{"compound": "Tm4O4(BO3)Cl", "space_group": "P21/c, No. 14", "method": "r2SCAN", "elastic constant (C11) [GPa]": 216, "elastic constant (C12) [GPa]": 91.2, "elastic constant (C13) [GPa]": 70.5, "elastic constant (C22) [GPa]": 227, "elastic constant (C23) [GPa]": 104, "elastic constant (C33) [GPa]": 202}
{"compound": "W2Ir5Pt intermetallic", "space_group": "Amm2, No. 38", "method": "r2SCAN", "wavelength (dip in reflectance) [nm]": 630, "reflectance (dip in reflectance) [%]": 55}
{"compound": "ScNi4Ga2 intermetallic", "space_group": "Fmmm, No. 69", "method": "r2SCAN", "states at the Fermi level per eV per atom of its element (Sc 3d)": 0.63, "states at the Fermi level per eV per atom of its element (Ni 3d)": 0.83, "states at the Fermi level per eV per atom of its element (Ga 4s)": 0.049, "states at the Fermi level per eV per atom of its element (Ga 4p)": 0.40}
{"compound": "NbPtGa intermetallic", "space_group": "F-43m, No. 216", "method": "r2SCAN", "r2SCAN gap without the coupling [eV]": 0.72}
{"compound": "Ga2SiF6", "space_group": "Pnnm", "method": "r2SCAN", "electrons per atom (filled shells, Ga 4s)": 1.8, "band centre from the valence band top (filled shells, Ga 4s) [eV]": -1.46, "electrons per atom (filled shells, Ga 4p)": 0.5, "band centre from the valence band top (filled shells, Ga 4p) [eV]": -3.59, "electrons per atom (filled shells, Si 3p)": 0.7, "band centre from the valence band top (filled shells, Si 3p) [eV]": -6.75}
{"compound": "BiNbSe", "space_group": "C2/m", "method": "HSE06", "calculated band gap [eV]": 0.00}
{"compound": "potassium chromium tin telluride KCrSnTe3", "space_group": "P21/m, No. 11", "method": "r2SCAN+rVV10", "field gradient Vzz (K) [×10²¹ V/m²]": -1.64, "field gradient's asymmetry (K)": 0.49, "quadrupole coupling size (K) [MHz]": 2.40, "highest NQR line (K) [MHz]": 1.25, "field gradient Vzz (Cr) [×10²¹ V/m²]": 0.61, "field gradient's asymmetry (Cr)": 0.03}
{"compound": "scandium vanadium ruthenium silicide Sc2VRu5Si2", "space_group": "P4/mbm, No. 127", "method": "r2SCAN", "volume [Å³/atom]": 14.7}
{"compound": "MgNi6As3P", "space_group": "P-6m2, No. 187", "method": "r2SCAN", "mean Bader basin volume (Mg) [Å³]": 5.8, "mean Bader basin volume (Ni) [Å³]": 11.2, "mean Bader basin volume (As) [Å³]": 18.3, "mean Bader basin volume (P) [Å³]": 13.6}
{"compound": "Ag3UI2Cl6", "space_group": "C2/m, No. 12", "method": "r2SCAN+U", "sizes of spin moments (with spin-orbit coupling, U) [μB]": 1.05, "net spin moment (with spin-orbit coupling) [μB per formula unit]": 0.93}
{"compound": "KEuPSe4", "space_group": "Pnma, No. 62", "method": "r2SCAN+rVV10 shifted to the HSE06 gap", "refractive index at 589 nm (along a)": 2.30, "refractive index at 589 nm (along b)": 2.13, "refractive index at 589 nm (along c)": 2.29}
{"compound": "barium rhodium copper antimonide Ba2RhCu3Sb4", "space_group": "P-4m2, No. 115", "method": "r2SCAN", "interband ε2 (0.5 eV)": 85, "interband ε2 (0.75 eV)": 45, "interband ε2 (1 eV)": 25, "interband ε2 (1.25 eV)": 14, "interband ε2 (1.5 eV)": 11, "interband ε2 (2 eV)": 7.3}
{"compound": "HfNbIn2 intermetallic", "space_group": "P4/mmm, No. 123", "method": "r2SCAN", "quadrupole coupling size (Nb) [MHz]": 42.4, "highest NQR line (Nb) [MHz]": 7.07, "field gradient Vzz (In) [×10²¹ V/m²]": -13.6, "field gradient's asymmetry (In)": 0.09, "quadrupole coupling size (In) [MHz]": 254, "highest NQR line (In) [MHz]": 42.2}
{"compound": "Cd2CoNpO6", "space_group": "P21/c", "method": "r2SCAN+U", "hole mass (at 6° from the normal to the ab plane) [m_e]": 2.0, "hole mass (at 6° from a) [m_e]": 2.9, "hole mass (along b) [m_e]": 3.6}
{"compound": "CuNi2Ge4O12", "space_group": "P-1", "method": "r2SCAN+U", "mean Bader charge (Cu) [e]": 1.27, "mean Bader charge (Ni) [e]": 1.46, "mean Bader charge (Ge) [e]": 2.49, "mean Bader charge (O) [e]": -1.18}
{"compound": "La2Pd4PtSn3 intermetallic", "space_group": "P-4m2, No. 115", "system": "119Sn Mössbauer resonance", "method": "r2SCAN", "mean isomer shift against CaSnO3 or SnO2 [mm/s]": 1.77}